DFT results

Crystal, Space group, Method, Result
MgZr₆Rh₅, "Immm, orthorhombic", r2SCAN, ε2 at 3 eV excluding the intraband (Drude) term 13; ε2 at 5 eV excluding the intraband (Drude) term 12
CaPa(PO₄)₂, "P1̄, triclinic", r2SCAN, effective mass of holes at 19° to the b-axis 41 m_e
C₅H₁₁O₆P, "P1̄, triclinic", r2SCAN+rVV10, K0 13 GPa
Y₄Ti₃GeO₁₄, "R3̄m, rhombohedral", r2SCAN, cell volume per atom 12 Å³/atom
Sr2Pb2EuCu3O8, P4/mmm, r2SCAN+U, ⟨q_Bader⟩(Sr) 1.62 e; ⟨q_Bader⟩(Pb) 1.17 e; ⟨q_Bader⟩(Eu) 2.04 e; ⟨q_Bader⟩(Cu) 0.91 e; ⟨q_Bader⟩(O) -1.29 e
Sr₂NpO₂N₂, "I4/mmm, tetragonal", r2SCAN, total magnetic moment per atom 0.0 μB/atom
La2CuRhO6, R-3, r2SCAN, electron effective mass for density of states calculations 9.1 m_e; conduction-band effective DOS at 300 K 6.9e+20 per cm³; spacing of the two lowest conduction bands in the spin channel of the CBM 0.01 eV; separation between Ec↑ and Ec↓ 1.89 eV; hole effective mass 1.6 m_e; mdh* 3.2 m_e
CsRuOsO6, Imma, r2SCAN, ⟨q_Bader⟩(Cs) 0.92 e; ⟨q_Bader⟩(Ru) 2.12 e; ⟨q_Bader⟩(Os) 2.67 e; ⟨q_Bader⟩(O) -0.95 e